Formula, Symmetry, System, Theory, Remark, Surface energy γ [J/m2]
Ni2GeSi(100), Pmn2_1, 5.1 Å thin film, PBE, -, 1.52
zirconium titanium nitride ZrTiN2, R-3m, "(10-10) surface, 3.6 Å thin film", PET-OMat-S (machine-learned potential), -, 2.27
KCNS(010), Pbcm, 9.9 Å thin film, PBEsol, -, 0.18
K2GeF6, P-3m1, "(10-10) surface, 4.9 Å film", RPBE, doubtful: it includes the strain energy of another functional's geometry, 0.22